vacancy-ordered double perovskite caesium hexachloroplumbate(IV) (Fm-3m, No. 225) (uniaxially strained by +2.25% along [111], zero transverse strain) was studied in MACE-MPA-0 (machine-learned potential), where its energy relative to the unstrained structure equals 0.838 meV/atom and its σ (uniaxial, tension positive) equals 0.327 GPa.